Simulation summary

A neutral H interstitial in W3MoSi8 in C2/m (36-atom cell) was studied in r2SCAN+SOC, where its density of states within about 0.4 eV of the Fermi level equals 0.111 states/eV per atom.